Calculated properties

Formula, Symmetry, Case, Theory, Result, experimental value
InSc2AlO6, R3, under biaxial strain of +1.5% in the (0001) plane, DFT-PBEsol, V/N 11.2 Å³ per atom, -
trigonal Se, P3221, under biaxial strain of +1% in the (0001) plane, LDA+SOC, computed band gap 0.81 eV, unstrained Se (P3121): band gap = 1.8 eV (298 K)
FeCo3, Pm-3m, -, DFT-PBE, bulk modulus B 203 GPa, -
GaAl4P5, R3m, -, DFT-PBEsol, formation enthalpy -0.54 eV per atom, -
NiRu, P4/mmm, at the lattice parameters of NiCu, DFT (LDA), D(E) averaged from about 0.2 eV below to about 0.2 eV above E_F 1.069 states/eV per atom; Fermi-surface average of v_F 4.552 10⁵ m/s; largest single-site spin moment (m_max) 0.000 Bohr magnetons, -
CuCd2ZnO4, Amm2, -, PW91, computed band gap 0.00 eV, -
Pb4Se3S, Pm-3m, -, DFT-PBE, lattice parameter a 6.173 Å; D_calc 7.750 g/cc; mean distance to the closest neighbouring atom 3.086 Å, -
Ta2S5, Cmmm, -, DFT-PBEsol, D(E) averaged from about 0.2 eV below to about 0.2 eV above E_F 0.532 states/eV per atom; G_Hill 37.12 GPa; isotropic Young's modulus in the Voigt–Reuss–Hill (VRH) scheme 96.65 GPa, -